Simulation summary

the gas-phase dissociative ionization e⁻ + NbH3 → NbH2 + H⁺ + 2 e⁻
functional: B2GP-PLYP-D3(BJ)//ωB97X-D3(BJ)
remark: not checked against measurements; a structure keeps a stray imaginary mode
thermodynamic threshold (T = 0 K): 16.24 eV

Cu4Pd [P42/m, tetragonal], r2SCAN structure
functional: PBEsol
specific Sharvin conductance, (001) plane: 0.824 ×10¹⁵ S/m²
specific Sharvin conductance, (100) plane: 0.731 ×10¹⁵ S/m²
specific Sharvin conductance, (110) plane: 0.736 ×10¹⁵ S/m²
specific Sharvin conductance, (101) plane: 0.755 ×10¹⁵ S/m²
specific Sharvin conductance, (111) plane: 0.735 ×10¹⁵ S/m²

a-SiO2 (F coverage: 4.1 nm⁻²), HfCl4 adsorbed, 1.45 nm² cell, gas at 10 Pa
functional: transition-state theory on optB88-vdW//r2SCAN+rVV10
remark: not checked against measurements; one patch of a glass that a learned potential made; the slab has a lower form
log10 of the equilibrium fractional coverage by the intact molecule at 250 °C, ignoring reactions: -6.5

dinickel silicide [Pnma, orthorhombic], [010](101) slip, between atomic planes 0.77 Å apart, axes b < a < c
functional: RPBE on r2SCAN geometries
remark: not checked against measurements
unstable stacking-fault energy, relaxed only along the normal: 1593 mJ/m²

the reaction SiH3Cl* → SiH3* + Cl* on W(110)
functional: harmonic transition-state theory on r2SCAN+rVV10//rev-vdW-DF2
remark: the same calculation in rev-vdW-DF2 missed its lab check on barriers; it probably has a faster way to split; only an estimate, as no saddle converged
log10 of the forward rate constant in s⁻¹ at 200 °C: 9.8
log10 of the forward rate constant in s⁻¹ at 300 °C: 10.4
log10 of the forward rate constant in s⁻¹ at 400 °C: 10.8
300 °C reverse rate constant per site at unit coverages, log10(k/s⁻¹): 3.3
log10 of the reactive sticking coefficient at 300 °C: 0.0

single Li atom on freestanding 1H-MoTe2 monolayer with an Te divacancy formed by removing the top and bottom Te atoms of one column
functional: HSE06+rVV10 on r2SCAN+rVV10 geometries
remark: not checked against measurements
activation energy for penetration of the sheet from the site where it lands: 1.39 eV

HfAl [Cmcm], off-center Cl on Hf's site
functional: r2SCAN + defect scattering theory
remark: not checked against measurements
isotropic average of the dilute-limit defect resistivity per at.%: 37.9 μΩ cm per at.%
dilute-limit defect resistivity per at.% for current along a: 17.2 μΩ cm per at.%
residual resistivity increase per at.% of defects along [010], dilute limit: 54.4 μΩ cm per at.%
c-axis residual resistivity per atomic percent in the dilute limit: 42.2 μΩ cm per at.%

bare Cu(111), surface Cu atom (bonded to H and 9 Cu, and to Si of the adsorbate; 0.1 Å above the adsorbate-free surface's top heavy atom) beside intact adsorbed Si2H6, coverage 1.14 per nm²
functional: RPBE ΔSCF on r2SCAN+rVV10 geometries
remark: its lab check passed, but had no case like this; partly dissociated, with a bond stretched by over 18%; at best metastable, as a reacted form is lower
Cu 2p3/2 core-level binding energy (CLBE, Fermi-level reference, aligned to one measured peak): 933.00 eV
copper 2p3/2 core-electron binding energy shift (ΔCEBE) from the same level in the substrate: 0.19 eV

gas-phase ligand-exchange reaction AlF3 + AlH(CH3)2 → AlHF2 + Al(CH3)2F
functional: ωB97X-D3(BJ)
298 K reaction entropy at 1 bar: 10.4 J/(mol K)
zero-point energy correction to the reaction enthalpy: 0.8 kJ/mol

OH/4H-SiC(0001) (1 OH on every top-layer Si), Cl atom (in ClMoO2; bonded to Mo) of the adsorbed product of the step O-H* + MoO2Cl2 → O-MoO2Cl* + HCl, coverage 1.02 per nm²
functional: r2SCAN ΔSCF on r2SCAN+rVV10 geometries
remark: its lab check passed, but had no case like this; an idealized termination; the product may have lower forms
Cl 2p3/2 BE (vs. E_vac of the adsorbate-free surface, one-point calibration to experiment): 203.33 eV

carbon [Fd-3m, cubic], under a constant hydrostatic pressure of 8 GPa, in tension along [100], other stresses relaxed, stress and strain counted from the hydrostatic state
functional: RPBE
σ_true (tension, ε = 1%): 10.3 GPa
σ_true (tension, ε = 2.5%): 25.5 GPa
σ_true (tension, ε = 5%): 49.9 GPa
σ_true (tension, ε = 7.5%): 73.0 GPa
σ_true (tension, ε = 10%): 94.6 GPa
σ_true (tension, ε = 12.5%): 114.6 GPa

gaseous Nb(O)H2⁺, rearranged, cation of: dihydridooxoniobium
functional: ωB97M-V//ωB97X-D3(BJ)
remark: a ground state's spin is unsure
spin multiplicity of the ground state: 3

Si27C18O45H54 supercell representing low-k OSG (SiCOH) with 2 terminal methyls per 3 Si, one Kr atom, at one cell's bottleneck, centred 1.93 Å from the nearest atom of the undisturbed glass, closest contact Kr to H 2.76 Å, at the transition state
functional: r2SCAN+rVV10
remark: the glass is a bond-switching model
harmonic vibrational frequency of the guest's highest mode with the glass atoms frozen: 80 cm-1
harmonic wavenumber ν̃ of the 2nd highest guest mode in a rigid glass matrix: 70 cm-1

gaseous Mo(allyl)(CO)2, name: (allyl)dicarbonylmolybdenum
functional: ωB97M-V//ωB97X-D3(BJ)
remark: not checked against measurements; a ground state's spin is unsure
ionization energy without geometry relaxation: 7.18 eV
adiabatic ionization potential: 6.60 eV
vertical electron affinity: 1.37 eV
adiabatic electron affinity: 1.66 eV

gas-phase dissociative electron attachment e⁻ + Mo(EtCp)(CO)2 → Mo(CO)2⁻ + EtCp
functional: B2GP-PLYP-D3(BJ)//ωB97X-D3(BJ)
remark: not checked against measurements
thermodynamic threshold (T = 0 K): 3.31 eV

Al-terminated γ-TiAl(110) with one Ti atom replaced by C at a depth of 1.3 Å, indices of the four-atom cell, C relaxes off the site
functional: rev-vdW-DF2
remark: this method missed its lab check on pure metals; metastable, as a structure with a displaced host atom lies lower
substitutional defect formation energy (μ_C from gaseous CH4 minus 2 H2, μ_Ti from bulk solid Ti): 2.68 eV
segregation energy E_seg with respect to the same type of site at a depth of 4.2 Å (negative if this site is favoured): 0.16 eV

Cl-substituted hydroxylated β-Ga2O3(010) (8.7 OH/nm² replaced, out of 5.8 terminal and 5.8 bridging OH/nm²), removal of one surface atom as GaCl3(g), 1.37 nm² cell
functional: HSE06//r2SCAN+rVV10
remark: not checked against measurements; a rebuilt layer, which a real surface needn't reach; an upper bound
energy cost of removal at the easiest site found, with any ligands abstracted from the surface: 0.80 eV

ring opening of adsorbed cyclo[BBB] to adsorbed BBB on Mo(321)
functional: rev-vdW-DF2
remark: this method missed its lab check
ETS − EIS, with the adsorbed reactant as initial state: 0.18 eV

the gas-phase dissociation V(NEtMe)2 → V(NEtMe) + NEtMe
functional: r2SCAN-D4//ωB97X-D3(BJ)
remark: not checked against measurements
BDE at 0 K: 3.01 eV

near-interface Ge dangling-bond defect backed by one Ge and two O in GeO2 on Ge(001) (model 2), 1.1 Å into the amorphous GeO2 from interface 1, total charge 0, reaction: Ge• + H2 → Ge-H + H
functional: r2SCAN+rVV10
remark: one path at one site in one model; the products have a lower arrangement; not checked against measurements
final-state energy relative to the isolated neutral dangling bond and gas-phase H2: 1.23 eV

hydrogen-free a-SiOC containing 9 at.% carbon (Si42C10O64 cell), one NO molecule, at one cell's bottleneck, in a ring of 9 Si and 9 O atoms, centred 2.42 Å from the nearest atom of the undisturbed glass, closest contact N to O 2.52 Å
functional: r2SCAN on r2SCAN+rVV10 geometries
remark: not checked against measurements; the glass is a bond-switching model; the search can miss sites where the gas takes an electron or reacts
ETS − E_gas for permeation (TS: highest point of the easiest path through the glass, gas: free-gas reference state): 0.33 eV
percolation barrier for diffusion through the glass, measured from the deepest site: 0.46 eV

disilicon dinitride oxide [Cmc21, orthorhombic], H_i-H_i associate, charge +1, spin 1/2, about C1 symmetry, nucleus: H with 1 N at 1.06 Å, part of the defect, 1.52 Å from the atom with the most spin
functional: PBEsol on HSE06 geometries
remark: this charge is never the stable one
¹H Fermi contact coupling: -12.3 MHz
electron–nuclear dipolar coupling A_dip of ¹H (A∥ = A_iso + 2A_dip): 26.0 MHz
integrated spin magnetization in the atom's Voronoi volume: 0.060 electrons

OH-terminated amorphous TiO2 (4.1 OH nm⁻²), reaction Ru(tmm)(CO)3 → Ru(tmm)(CO)2* + CO (Ru(tmm)(CO)3 = tricarbonyl(trimethylenemethane)ruthenium) at a full inhibitor layer of bis(dimethylamino)dimethylsilane (bound by SiMe2(NMe2)2 + H* → SiC4H12N* + C2H7N; 2.0 per nm²), less one molecule per cell,, 1.46 nm² cell
functional: HSE06-D3(BJ)//r2SCAN+rVV10
remark: not checked against measurements; one patch of a glass that a learned potential made
ETS relative to the separated reactants: 0.88 eV
Ea from the adsorbed state: 1.76 eV
transition-state energy difference between the inhibited and uninhibited surfaces (inhibited − uninhibited, each at its best site): 0.08 eV
E(adsorbed products) − E(separated reactants): 0.53 eV
reaction energy to the fully separated products, referenced to the separated reactants: 0.54 eV

hydroxylated monoclinic HfO2(-111) surface (2.3 terminal OH/nm², 2.3 bridging OH/nm²), surface Hf atom (bonded to 6 O, and to O of the adsorbate; 1.8 Å below the adsorbate-free surface's top heavy atom; one of 2 alike) beside the adsorbed product of the step O-H* + SiPh(OMe)3 → O-SiPh(OMe)2* + MeOH, coverage 0.76 per nm²
functional: HSE06 ΔSCF on r2SCAN+rVV10 geometries
remark: its lab check passed, but had no case like this; its calibration, in a metal, may not carry over; the product may have lower forms; less sure for a transition metal in a compound
Hf 4f7/2 BE (vs. E_vac of the adsorbate-free surface, one-point calibration to experiment): 21.37 eV

clean NiAl(110), Cl atom (bonded to Al and 2 Ni of the surface) of reacted WCl6 (split into Cl4W (on Al and Ni) and 2 × Cl (on Al and Ni)), coverage 1.08 per nm²
functional: RPBE ΔSCF on r2SCAN+rVV10 geometries
remark: its lab check passed, but had no case like this; other products may be lower
Cl 2p3/2 core-level binding energy (CLBE, Fermi-level reference, aligned to one measured peak): 199.01 eV

e + SnH3(NCO) → NCO + SnH3+ + 2e (dissociative ionization, gas phase)
functional: B2GP-PLYP-D3(BJ)//ωB97X-D3(BJ)
remark: not checked against measurements
thermodynamic threshold (T = 0 K): 11.58 eV

reaction Si(CH3)3(N(C(CH3)(NCH(CH3)2))(CH(CH3)2))* → iPr-amd* + Si(CH3)3* on Co(0001), iPr-amd: N,N'-diisopropylacetamidinate
functional: optB88-vdW//rev-vdW-DF2
remark: the same calculation in rev-vdW-DF2 missed its lab check
ETS − EIS, with the adsorbed reactant as initial state: 1.65 eV
transition-state energy relative to the gas-phase reactant: 0.45 eV

otherwise clean Si(001)-2×1, reaction SnH2* → Sn* + H2(g) (elimination from an adsorbed fragment; the group's H leaves with one of its own H atoms) bridging neighbouring atoms of two dimers in one row (Si and Si), 2.36 nm² cell
functional: transition-state theory on rev-vdW-DF2//r2SCAN+rVV10
remark: not checked against measurements; a state with two lone dangling bonds may have a lower, spin-polarized form
lg(k/s⁻¹) at 400 °C: 4.5
lg(k/s⁻¹) at 600 °C: 6.6
lg(k/s⁻¹) at 800 °C: 8.0
lg(k/s⁻¹) at 1000 °C: 8.9

one Co atom on free-standing pristine monolayer 1T-PtS2, where it lands, in a periodic sheet of 48 atoms
functional: HSE06+rVV10 on r2SCAN+rVV10 geometries
remark: the spin state depends on the k-mesh
HOMO energy relative to the vacuum level on the atom's side: -4.77 eV
ε_LUMO relative to E_vac on the atom's side: -4.32 eV

wurtzite aluminium nitride, C_Al defect, charge +2, spin 1/2, about Cs symmetry, nucleus: Al with 4 N at 1.85 to 2.04 Å, 5.15 Å from the atom with the most spin, mean of 2 alike
functional: r2SCAN on HSE06 geometries
²⁷Al quadrupolar coupling constant: 12.0 MHz
integrated spin magnetization in the atom's Voronoi volume: 0.000 electrons

gaseous SiBr(NMe2)2⁻, singlet, anion of: bromobis(dimethylamido)silicon
functional: ωB97X-D3(BJ)
zero-point vibrational energy: 4.522 eV

clean GaAs(110), removal of one surface atom as Ga(g), 1.35 nm² cell
functional: rev-vdW-DF2//r2SCAN+rVV10
remark: not checked against measurements; an upper bound
energy cost of removal at the easiest site found, with any ligands abstracted from the surface: 4.36 eV